First-principles data

| crystal | space group | case | method | spin-up minus spin-down electron count in the atom's Voronoi cell [electrons] |
|---|---|---|---|---|
| baddeleyite-type hafnium(IV) oxide | - | Zr-Sr pair (Zr_Hf–Sr_Hf), charge -1, spin 1/2, about C1 symmetry, nucleus: Hf with 7 O at 2.03 to 2.28 Å, 3.89 Å from the atom with the most spin | DD-PBE0 on HSE06 geometries | 0.007 |
| 4H-SiC | P63mc | C on Si's site next to Cl on C's site, 4H polytype, charge 0, spin 1/2, on the hexagonal site of C and the quasi-cubic site of Si, about Cs symmetry, nucleus: C with 3 C at 1.60 to 1.61 Å, part of the defect, 4.25 Å from the atom with the most spin | r²SCAN on HSE06 geometries | 0.001 |